Ge on Ga's site with added H near the interface of Si3N4 on the polar faces of GaN, 3.2 Å into the GaN from interface 1, the Ga face, (0001), of GaN against Si3N4 by HISS (remark: one site in one model; the passivant doesn't stay bonded at the defect; not checked against measurements) => passivation reaction energy (negative if exothermic) exchanging atoms with H2 molecules (Fermi level at mid-gap of GaN) 0.61 eV
wurtzite BeO (space group P63mc), Be-site B, spin magnetic moments of 0 and 1 μB in charge states -1 and -2, respectively by HISS (remark: it has rearranged away from the named sites; one charge is never the lowest (negative U); one vibration describes it poorly; from an extrapolated curve; such barriers missed their lab check, and real ones can be far lower) => Marcus capture barrier (electron capture at charge -1) 0.35 eV
α-quartz SiO2 (0001) face, 9.7 geminal silanols per square nanometre, after adding 4.2 HCl units per square nanometre, recoil ejection of Cl from the surface, kick along the outward normal to the Cl atom, which has no covalent bonds to the surface and lies 1.03 Å below the highest atom, 1.44 nm² cell at 0 K by r²SCAN molecular dynamics (remark: not checked against measurements; may be off, as the trajectory didn't conserve energy well) => outward kinetic energy left to the HCl once it has escaped (estimated after a recoil of 2.07 eV) 0.04 eV
HI adsorbed on Si-terminated TaSi2(10-12) precovered with 7.9 Si per nm², 1.53 nm² cell by r²SCAN+rVV10//rev-vdW-DF2 (remark: the same calculation in rev-vdW-DF2 missed its lab check on clean surfaces) => adsorption energy (negative if bound) -0.37 eV, change in adsorption energy from the clean surface (positive if weaker) -0.04 eV